Computed values

orthorhombic PbSiCSn in Pmm2, no. 25, -2% [010] uniaxial strain | rev-vdW-DF2 | density of states N(E) averaged over approximately EF ± 0.2 eV 0.262 states/eV per atom | avg. Fermi velocity vF 9.047 10⁵ m/s | σ_uniaxial (tensile > 0) -1.920 GPa
monoclinic Ni3Al4 in C2/m, no. 12 | DFT-PBEsol | minimum first-shell coordination distance d_min of Ni 2.376 Å | longest center-to-vertex distance in the Ni coordination polyhedron 2.491 Å
hexagonal LuNi5 in P6/mmm, no. 191, +3.38% shear deformation between [0001] and [11-20] | DFT-PBE | magnetic moment per atom 0.26 μB per atom
hexagonal PdNi in P-6m2, no. 187, ε_biax = +1.5% in the (10-10) plane | SCAN | magnetic moment per atom 0.60 μB per atom
tetragonal SrAl2TiO6 in P4/mmm, no. 123 | GW (G0W0@PBE) | calculated smallest direct gap 1.686 eV
B2 CoFe in Pm-3m, no. 221, at p = 7.5 GPa | DFT-r2SCAN | magnetic moment per atom 2.39 μB per atom [observed: CoFe (CuZn type, Pm-3m) at ambient pressure: saturation moment per atom = 2.35 μB (0 K, ordered state)]
rhombohedral MgZnO2 in R-3m, no. 166 | DFT-PBEsol (remark: without LO-TO splitting) | highest Γ-point phonon frequency 535 cm^-1
3C-SiC in F-43m | DFT-PBEsol | mean clamped-ion dielectric constant 7.042 | zero-frequency electronic refractive index (directional average) 2.654 | linear birefringence (e-ray index minus o-ray index) 0.000 [observed: electronic permittivity = 6.52 (3C, 300 K), refractive index = 2.66 (beta, at 568 nm); SiC (hexagonal (synthetic moissanite), P63mc): size of the birefringence = 0.043 (single crystal, at 589 nm)]
AgNi in P4/mmm, -2.4% uniaxial strain along [001] | LDA (VWN) | calculated Eg 0.00 eV
monoclinic Zn4GeS6 in Cc, no. 9 | MACE-MPA-0 (machine-learned potential) | E_form -0.60 eV/atom
tetragonal RhCo in P4/mmm, no. 123 | DFT-PBE (remark: doubtful: it includes the strain energy of another functional's geometry) | configurational energy (R-3m ordering taken as zero) 3.640 meV/atom
Bi2Te3 (dibismuth tritelluride), two-dimensional crystal | revPBE+D3 | ionization energy 5.28 eV
monoclinic NiAgCu2 in P2, no. 3, ε_biax = +4.5% in the (001) plane | SevenNet-0 (machine-learned potential) | volume 13.8 Å^3/atom
Nb2W2Se7Te in Cm, +3% biaxial strain in the (100) plane | PBE+D3(BJ) | volume 22.1 Å^3/atom
Sn2GeSiO8 in Cmm2 | HSE06@PBE | calculated smallest direct gap 2.933 eV
trigonal CdGeNAs in P3m1, no. 156 | DFT-PBE | mass per unit volume 5.629 g/cm³ | nearest-neighbor distance averaged over all atoms 2.111 Å | lattice parameter along the a axis 3.810 Å | cell length c 6.429 Å | average As-site bond length (4 nearest neighbors) 2.560 Å
monoclinic AgCu5Sn2 in Pm, no. 6, ε_biax = +1% in the (010) plane | optB88-vdW | calculated Eg 0.00 eV
half-Heusler MnCoSb in F-43m, no. 216 | DFT (LDA) (remark: doubtful) | density of states N(E) averaged over approximately EF ± 0.2 eV 1.263 states/eV per atom | spin polarisation near the Fermi level -46.63 %
Zn3S4 in Fd-3m | DFT-PBE | volume 19.0 Å^3/atom
MnP-type PdSi in Pnma, +0.75% biaxial strain in the (001) plane | DFT-PBE | longest center-to-vertex distance in the Si coordination polyhedron 2.804 Å | strain perpendicular to the (001) plane -0.793 %
TaMn2 Laves phase, ε_biax = -1% in the (10-10) plane | DFT-PBEsol | cell length c 7.716 Å | mass per unit volume 12.82 g/cm³ | nearest-neighbor distance averaged over all atoms 2.457 Å | minimum first-shell coordination distance d_min of Ta 2.746 Å | longest center-to-vertex distance in the Ta coordination polyhedron 2.925 Å | strain perpendicular to the (10-10) plane 1.100 % [observed: unstrained TaMn2 (C14, P63/mmc): a = 4.87, c = 7.95 Å]
Co3NiSiGe in Pm | revPBE | density of states N(E) averaged over approximately EF ± 0.4 eV 0.855 states/eV per atom | spin polarisation near the Fermi level -31.32 % | highest spin moment of any atom 0.801 μ_B
HgGeSe2, two-dimensional crystal | DFT-PBE (remark: doubtful) | ionization energy 5.38 eV
cubic Laves phase CaNi2, ε_biax = -1.2% in the (001) plane | PET-OMAD-S (machine-learned potential) | volume 14.5 Å^3/atom
orthorhombic Pb2ZrTiO6 (lead zirconate titanate 50/50) in Pmm2, no. 25, ε_biax = +1.5% in the (001) plane | DFT (LDA) (remark: doubtful: the cells may differ in a second way, such as a distortion that only some of them made, so their differences needn't come from the stated change) | direction-averaged hole mass mh (harmonic mean) 0.522 m₀
monoclinic SnZnSeTe in Pm, no. 6 | DFT (LDA) (remark: without LO-TO splitting) | highest Γ-point phonon frequency 232 cm^-1
orthorhombic TiW in Cmmm, no. 65, ε_biax = +1% in the (001) plane | PET-OMat-S (machine-learned potential) (remark: without LO-TO splitting) | highest Γ-point phonon frequency 210 cm^-1
rhombohedral CoAg2Al in R-3m, no. 166 | DFT-PBEsol | E_form 0.21 eV/atom
rhombohedral GeSi3 in R3m, no. 160, -1.2% [0001] uniaxial strain | PET-OMat-S (machine-learned potential) | volume 21.0 Å^3/atom
trigonal Si3C2Ge in P3m1, no. 156 | DFT (LDA) | volume 13.4 Å^3/atom
rhombohedral RhCo4Ni2 in R3m, no. 160, ε_biax = -1.5% in the (0001) plane | PET-OMat-S (machine-learned potential) | ΔE vs. the undeformed cell 6.066 meV/atom | ⟨σ∥⟩ (tension positive) -5.891 GPa
tetragonal H2Se (selane) in P42nm, no. 102 | DFT (LDA) | direction-averaged hole mass mh (harmonic mean) 0.556 m₀